A neutral Mg monovacancy in MgCoF5 in C2/c (vs. pure elements, 28 atoms/cell) was studied in GGA-PBEsol (remark: not the ground state; doubtful), where its formation energy equals 8.61 eV.
Within HSE, Sr on the Ag site in L12 Pt3Ag in Pm-3m (site fraction 1/8) is found to have a density of states within about 0.4 eV of the Fermi level of 0.666 states/eV per atom.